| Compound | Space group | Method | B0 [GPa] |
|---|---|---|---|
| orthorhombic Zn5Mn3 | Cmmm, No. 65 | DFT-r2SCAN | 91 |
| tetragonal BeHg4Te5 | I-4, No. 82 | r2SCAN+rVV10 | 46 |
| LiAg7Cd4Si4Te8Se8 | P1 | r2SCAN+rVV10 | 44 |
| hexagonal AuDyGe | P6_3mc, No. 186 | DFT-r2SCAN | 104 |
| orthorhombic SnAu2K | Pnma, No. 62 | DFT-r2SCAN | 47 |
| CoPt7 | Fm-3m | DFT-r2SCAN | 257 |
| orthorhombic AgPS | Pbcn, No. 60 | DFT-r2SCAN | 55 |
| monoclinic ordered AgGaTe1.5Se0.5 | C2, No. 5 | r2SCAN+rVV10 | 51 |
| orthorhombic MnZnCl4 | Cmcm, No. 63 | r2SCAN+U+rVV10 | 31 |
| AgSbTe | C2/m | r2SCAN+rVV10 | 25 |
| rhombohedral Al7Ca2 | R-3m, No. 166 | DFT (LDA) | 66 |
| monoclinic Sr5Ba2B4S13 | C2/c, No. 15 | r2SCAN+rVV10 | 42 |
| trigonal CuPt2 | P-3m1, No. 164 | DFT-r2SCAN | 235 |
| orthorhombic Hf2CeN4 | Cmcm, No. 63 | DFT-r2SCAN | 216 |
| tetragonal Pt2ScCa | P4/mmm, No. 123 | DFT-r2SCAN | 101 |
| rhombohedral Zr4BN | R-3m, No. 166 | DFT-r2SCAN | 118 |
| hexagonal Zn3Pt2Sm | P6/mmm, No. 191 | DFT-r2SCAN | 133 |
| trigonal La3TeS2 | P-3m1, No. 164 | DFT-r2SCAN | 73 |
| monoclinic Bi2AuRb | P2/m, No. 10 | r2SCAN+rVV10 | 21 |
| monoclinic Ca4SiN4 | P2_1/c, No. 14 | DFT-r2SCAN | 92 |
| tetragonal InHfRh2 | I4/mmm, No. 139 | DFT-r2SCAN | 191 |
| tetragonal BaLi2GeTe4 | I-42m, No. 121 | DFT-r2SCAN | 27 |
| trigonal CrAl2F9 | P-3m1, No. 164 | r2SCAN+U | 132 |
| monoclinic ordered Hf0.5Zr0.5O2 | P2_1, No. 4 | DFT-r2SCAN | 214 |